Computed values

Compound, Case, Method, Remark, Result
bare Ru(0001), "RuO4 adsorbed on a full inhibitor layer of butylamine (bound by BuNH2 → C4H10N* + ½ H2; 2.5 per nm²), less one molecule per cell,, 1.57 nm² cell", rev-vdW-DF2//r²SCAN+rVV10, "not checked against measurements; a better pose may have been missed; the adsorbed precursor has a lower state, perhaps behind a barrier", molecular adsorption energy (negative if bound) -4.31 eV
wurtzite AlN with Mg on 25% of the cation sites and Ta on 12.5% of the cation sites, "stress-free, one quasi-random Al30Mg12Ta6N48 cell, single domain", r²SCAN+rVV10, not checked against measurements, elastic constant C11 308 GPa; elastic constant C12 130 GPa; elastic constant C13 113 GPa; elastic constant C33 233 GPa; elastic constant C44 95 GPa
pristine Mo(110), "ordered monolayer of the phosphonic acid C8H19O3P (R-PO(OH)2 → RPO3* + H2, R = octyl), 4.09 molecules per nm², 2 per cell", r²SCAN+rVV10 on rev-vdW-DF2 geometries, this kind of calculation missed its lab check; such changes were mostly too negative, change in work function on coating -1.33 eV
dissociation of adsorbed CH3C(CH)O into adsorbed CH3CCH and O on the N/Ti-terminated TiN(100) surface, -, r²SCAN+rVV10//rev-vdW-DF2, not checked against measurements, reaction energy (each species adsorbed separately) 1.10 eV